CoCl adsorbed on Al/Co-terminated CoAl(110) precovered with 6.6 CH3 per nm², 0.91 nm² cell
functional: optB88-vdW//rev-vdW-DF2
remark: the same calculation in rev-vdW-DF2 missed its lab check on clean surfaces; the program warned about an electronic state
adsorption energy difference from the bare surface (positive if weaker): 0.62 eV

diamond-cubic Ge (space group Fd-3m), W on Ge's site, at the measured lattice, charge 0, spin 1, about Td symmetry, nucleus: W with 4 Ge at 2.48 Å, part of the defect and with the most spin
functional: PBEsol on HSE06 geometries
remark: transition-metal guests' couplings missed their lab check; much of the isotropic part may be the PAW potential's error; the PAW potential made test molecules' isotropic parts too large; the orbital term is left out, and may be large; the isotropic part lacks core polarization
isotropic hyperfine parameter a for ¹⁸³W: -15.0 MHz

amorphous HfO2 sandwiched between Ti3AlC(001) electrodes, Al atom (bonded to 1 O at 1.85 Å and 6 Ti at 2.73 to 2.85 Å; bonded to the added O; 0.3 Å into the electrode from the electrode's outer plane) at interstitial O (1.2 Å outside the electrode's outer plane) in a stack
functional: PBEsol ΔSCF on r²SCAN geometries
remark: atoms' shifts narrowly missed their lab check; one small model of the interface; includes a wider rearrangement of the stack; the stack's own moments are left out
Al 2p BE (vs. E_F, calibrated to one measured line): 72.52 eV

additional Cl atom in a-Ti42C17N41, individual cell, minimum-energy site, local environment: Ti at 2.36, 2.37, 2.44 Å
functional: r2SCAN
remark: a most stable site has a host atom moved to another place, and a lower one may have been missed; a learned potential made the glass
lowest of the three local vibrational mode (LVM) frequencies of Cl in the frozen host: 178 cm⁻¹
second-highest of the three vibrational frequencies of Cl in the frozen host: 296 cm⁻¹
frequency of the highest of three localized Cl vibrations with the host held fixed: 352 cm⁻¹

amorphous Ga-Zn oxide (Ga:Zn = 2:1), Ga atom (bonded to 4 O; 3.30 Å from the defect) at an O vacancy holding one H (charge -1; as H on metal; the missing O was bonded to 2 Ga and 1 Zn; nearest metals Ga at 1.8 Å, Ga at 1.9 Å, Ga at 3.1 Å, Ga at 3.1 Å and Zn at 3.3 Å)
functional: LAK on r²SCAN geometries
remark: such values missed their lab check; a learned potential made the glass; metals trap two of the electrons
C_Q(⁷¹Ga): 29.7 MHz

reaction TaCp2(NH)* → TaCp(NH)* + (Cp)* on N-terminated ε-TaN(10-11)
functional: harmonic transition-state theory on rev-vdW-DF2
remark: this method missed its lab check on barriers; the barrier may be far too high, as the path may not begin at the reactant's lowest pose; an earlier saddle may be higher
base-10 logarithm of the forward reaction rate constant in s⁻¹ at 200 °C: 6.3
base-10 logarithm of the forward reaction rate constant in s⁻¹ at 300 °C: 7.8
base-10 logarithm of the forward reaction rate constant in s⁻¹ at 400 °C: 8.8
log10(k_rev/s⁻¹) at 300 °C, per site at unit coverages: 0.7

NbP (space group I41md), free-standing 0.66 nm thick (112) film, 6 atomic layers, unlike faces with the top one Nb-terminated, with 3.4 Cl atoms/nm² adsorbed in an ordered layer on the top face
functional: PBEsol on rescaled r²SCAN geometries
remark: functionals differ widely on its moments
maximum magnetic moment per atomic site: 0.00 μB

H-terminated Si(100)-(2×1) with one H per dimer atom, reaction Si-H* + TaCl5 → Si-Cl* + TaHCl4 (ligand's swap with surface hydrogen), 1.18 nm² surface cell
functional: r²SCAN+rVV10
remark: so low a frequency is only rough
saddle-point imaginary-mode frequency (lower bound): 86 cm⁻¹

Zn2SnO4 (P4122):Ce_Sn 12.5%, 1.5×10²¹ cm⁻³, periodically doped with neutral impurities, r2SCAN cell parameters from before doping, excluding SOC
functional: r2SCAN
remark: the same calculation in HSE06 missed its lab check
calculated change in the gap between the host-like VBM and CBM on doping: 0.203 eV

gas-phase dissociative ionization e⁻ + LaCl2(NHtBu) → LaCl2⁺ + NHtBu + 2 e⁻
functional: r²SCAN-D4//ωB97X-D3(BJ)
remark: not checked against measurements
thermochemical threshold E_th(0 K): 9.70 eV

Hf2Si2O5N2 glass, reaction Hf-O + H2 → Hf-H + H-O of one molecule with one Hf-O bond, at one 2.11 Å bond picked for a low product, with the attacked Hf bonded to 4 O and 2 N, and the leaving O to 3 Hf at angles of 91° and 122° to the bond
functional: PBE0-D3(BJ) on r²SCAN+rVV10 geometries
remark: barely checked against measurements; a learned potential made the glass; probably about 0.2 eV too low, to judge by coupled cluster on molecules; the search is unsure in glasses with a metal
TS energy (relative to the isolated molecule and bare glass): 1.27 eV
activation energy E_a from the lowest-energy pre-reaction state at the bond: 0.50 eV

hydroxylated (0001) surface of wurtzite ZnO with 5.6 bridging OH groups per nm², F atom (in ClF2; bonded to Cl, and to Zn of the surface) of reacted ClF3 (split into ClF2 (on O and Zn) and F (on Zn)), surface coverage 0.92 nm⁻²
functional: HSE06 ΔSCF on r²SCAN+rVV10 geometries
remark: not checked against measurements; the slab has an unscreened polarization field; other products may be lower; less sure, as electrons probably drifted into a level that the hole pulls down
F 1s CLS relative to gas-phase ClF3 (F bonded to Cl, averaged over 3 atoms): -5.72 eV

MoSi2(110) surface step SiCl3(a) → SiCl2(a) + Cl(a) (tetragonal phase, Mo/Si-terminated)
functional: harmonic transition-state theory on r²SCAN+rVV10//rev-vdW-DF2
remark: the same calculation in rev-vdW-DF2 missed its lab check on barriers
log10(k_rev/s⁻¹) at 300 °C, per site at unit coverages: 9.5

vacuum-separated HfO2 (210) slab containing 3 cation planes and constructed from the antipolar orthorhombic structure (space group Pbca), bare slab, Miller indices for a 10.0 × 5.2 × 5.0 Å cell
functional: one-shot HSE06 on r²SCAN+rVV10 orbitals and geometries
remark: not checked against measurements; it may have no barrier to the lower form; only metastable; the k-mesh can miss a band edge
electron affinity E_ea of the termination with the higher vacuum energy, using the bulk conduction band edge: 0.97 eV

the reaction RuF5* → RuF4* + F* on Al-terminated RuAl(100) precovered with 22.3 Ru per nm², 1.07 nm² cell
functional: harmonic transition-state theory on RPBE//rev-vdW-DF2
remark: the layer rearranges into a lower form than its reference; an adsorbed state may be short-lived; it may split as it lands; the layer has a lower arrangement that the search missed; counts from the reactant's rearranged layer; the layer is metastable; may be too fast, as any rise to the separated fragments isn't counted; further bonds break past the saddle
base-10 logarithm of the forward reaction rate constant in s⁻¹ at 200 °C: -1.0
base-10 logarithm of the forward reaction rate constant in s⁻¹ at 300 °C: 1.4
base-10 logarithm of the forward reaction rate constant in s⁻¹ at 400 °C: 3.1

first intermediate formed when aqueous H3PO4 cleaves the Si-N bond of the silicon nitride model cluster SiF3-N(SiH3)2, 4 further explicit waters, etchant at 1 mol/L, associative path; at this point: adduct
functional: B3LYP-D4/C-PCM
interatomic distance r(Si-N) for the bond to the departing group: 1.729 angstrom
silicon–oxygen distance in the new bond: 1.702 angstrom
angle between the newly formed bond and the leaving-group bond: 123 deg

NH2* decomposition into NH* and H* on rhodium (211) precovered with 9.4 NH nm⁻², 1.07 nm² surface supercell
functional: optB88-vdW//rev-vdW-DF2
remark: the same calculation in rev-vdW-DF2 missed its lab check on clean surfaces' barriers
activation energy from the adsorbed reactant: 1.72 eV
reverse barrier height, E_b,rev, from products at infinite separation on the surface: 0.82 eV
transition-state destabilisation relative to the clean surface, both energies referenced to the gas (positive = less stable): 1.25 eV

amorphous mixed oxide of indium, gallium and zinc in the atomic proportions 10:1:1, O atom (bonded to 4 In; to 3 In without the defect; 3.44 Å from the defect) at an O vacancy holding one H (charge -1; as H on metal; the missing O was bonded to 3 In and 1 Zn; nearest metals In at 2.1 Å, In at 2.1 Å, Zn at 2.2 Å, In at 2.6 Å and Zn at 3.7 Å)
functional: r2SCAN
remark: not checked against measurements; a learned potential made the glass; it may ionize in a larger cell; metals trap two of the electrons, and in HSE06 such forms are almost never as stable as charge +1; without the cell's charged background, about 0.2 eV higher per unit of positive charge; with the core hole its sign may differ
initial-state O 1s core-level shift (CLS) from the mean O binding energy in the defect-free film: 0.28 eV
initial-state O 1s core-level binding energy shift relative to the same atom in the defect-free structure: 0.21 eV

substitutional defect As_Mo in an unsupported 2H-MoS2 sheet one monolayer thick
functional: r²SCAN+rVV10
remark: not checked against measurements
formation energy when neutral (from solid As and bcc Mo): 5.79 eV

dissociation step *cyclo[CH(SiCl)CHCHCHCH] → *C5H5 + *SiCl on HfSi(210) (Si-terminated, axes b < c < a)
functional: rev-vdW-DF2
remark: not checked against measurements
energy of reaction with all species adsorbed separately: -0.30 eV

gaseous SnCl3F
functional: ωB97X-D3(BJ)
magnitude of the dipole moment: 1.12 D

bare Mo(110) surface, C atom (in C5H5Co; bonded to H, 2 C and Co; one of 5 alike) of the adsorbed product of the step CoCp2 → Co(C5H5)* + C5H5*, surface coverage 0.89 nm⁻²
functional: PBEsol ΔSCF on r²SCAN+rVV10 geometries
remark: its lab check passed, but had no case like this; the product may have lower forms
C 1s binding energy (referenced to the Fermi level, calibrated to one measured line): 284.61 eV

otherwise clean InAs(110), reaction CH3* + H* → CH4(g) (recombinative desorption) at two bonded surface atoms (In-CH3 and As-H), 1.57 nm² cell
functional: HSE06-D3(BJ)//r²SCAN+rVV10
remark: not checked against measurements
overall reaction energy, products separated: -0.37 eV
E_rxn, adsorbed final state, no desorption: -0.62 eV
energy needed to release the adsorbed product into the gas phase: 0.24 eV

gaseous MgMe, name: methylmagnesium
functional: binary-encounter-Bethe (BEB) theory on G0W0 levels//ωB97X-D3(BJ)
remark: not checked against measurements
Maxwellian electron-impact ionization rate coefficient at T_e = 2 eV: 1.1e-15 m³/s
Maxwellian electron-impact ionization rate coefficient at T_e = 3 eV: 5.3e-15 m³/s
Maxwellian electron-impact ionization rate coefficient at T_e = 5 eV: 2.2e-14 m³/s
Maxwellian electron-impact ionization rate coefficient at T_e = 10 eV: 7.7e-14 m³/s